[HSE06+D3] Ge2H2Cl4 in P2_1/c: average volume per atom = 25.8 Å^3/atom
[r2SCAN+D3(BJ)] C24H14N2O2Se2 in P2_1/c: average volume per atom = 10.3 Å^3/atom
[PET-MAD-S 1.6+D3(BJ) (machine-learned potential)] KAu2As in Cmcm: average volume per atom = 27.8 Å^3/atom
[PBEsol] PbSnSTe in R3m: average volume per atom = 28.2 Å^3/atom